First-principles data

* Y3Ga2SnGe (Cm): r²SCAN+SOC DOS within ~0.2 eV of E_F 0.541 states/eV per atom
* NiCo2 (Fd-3m): RPA@PBEsol (remark: doubtful: it includes the strain energy of another functional's geometry) ΔE_f 0.23 eV per atom
* SrSnHf2O6 (R3): MACE-MPA-0 (machine-learned potential) bulk modulus B_0 54 GPa
* eriochalcite (H4CuO2Cl2), external pressure of 5 GPa: r²SCAN+D3(BJ) magnetization M 0.11 Bohr magnetons per atom
* LuSe (P63/mmc): DFT-PBEsol DOS within ~0.2 eV of E_F 0.294 states/eV per atom
* FeCu2Ga3 (P4/mmm): DFT-HSE06 DOS within ~0.2 eV of E_F 0.143 states/eV per atom, G_Hill 58.31 GPa, Young's modulus (Voigt–Reuss–Hill average) 152.6 GPa, elastic constant C11 197.5 GPa, elastic constant C12 117.7 GPa, elastic constant C13 100.4 GPa
* RhAlCu2 (Pmm2), -1% equibiaxial strain in (001): DFT-r2SCAN volume 12.7 Å³/atom
* Ta5Co4Mo (P4/mmm): rev-vdW-DF2 DOS within ~0.2 eV of E_F 1.096 states/eV per atom
* BaZn2O3 (Immm): rigid-ion Morse (force field) (remark: doubtful: it relaxed to a cell whose proportions differ from the given one's by over 8%; without LO-TO splitting) highest-frequency Γ mode without LO–TO splitting 644 cm-1
* FeGa3 (P42/mnm), -0.75% uniaxial strain along [100]: rSCAN theoretical energy band gap 0.56 eV
* MgCd4S4Te (R3m), -1.2% uniaxial strain along [0001]: AM05 (remark: doubtful: the gap is so narrow that the bands may be crossed or inverted) theoretical lowest direct band-gap energy E_dir 0.090 eV
* Sr2UMnO6 (Fm-3m): DFT-r2SCAN (remark: doubtful; without LO-TO splitting) highest-frequency Γ mode without LO–TO splitting 742 cm-1
* LaIrCu (Imma): r²SCAN+SOC DOS within ~0.2 eV of E_F 0.465 states/eV per atom
* YAgTe2 (C2/m): TASK m_h* (harmonic average over directions) 0.349 mₑ
* Hg8Te3Se5 (Cm): rVV10 theoretical energy band gap 0.00 eV
* CaMgTi4O10 (Amm2), uniaxially strained by +1% along [001]: DFT-PBEsol m_h* (harmonic average over directions) 2.182 mₑ, energy difference ΔE with respect to the unstrained lattice 0.418 meV per atom, tension-positive uniaxial stress 0.965 GPa
* NiGeS3 (P-31m): DFT-HSE06 theoretical energy band gap 0.00 eV
* TaAu5 (P4/mmm), +1.5% uniaxial strain along [100], other dimensions held: LAK theoretical energy band gap 0.00 eV
* CsCN (Pmmn): r²SCAN+SOC volume 31.4 Å³/atom
* Sc5CoGa4 (P4/mmm), -2% equibiaxial strain in (001): DFT (LDA) DOS within ~0.2 eV of E_F 0.515 states/eV per atom, spin polarisation near the Fermi level -1.06 %, largest atomic spin magnetic moment 0.532 μ_B
* TaMnIrNi (Pmmm): DFT-PBEsol bulk modulus B_0 237 GPa
* MgCd2Zn3Te6 (Pmm2): DFT (LDA) electron band mass 0.08 mₑ
* CrCo2Sn (Fm-3m): PBEsol+SOC magnetization M 1.00 Bohr magnetons per atom
* PdPbI6 (R-3m): r²SCAN+rVV10 theoretical energy band gap 0.00 eV